DFT results

Q: What does HSE give for ZnHg$_{3}$Ge$_{2}$Te$_{8}$ [C2] (remark: doubtful: it includes the strain energy of another functional's geometry)?
A: The energy of mixing from Hg2GeTe4 and Zn2GeTe4 in the I-4 structure is 8.185 meV/atom.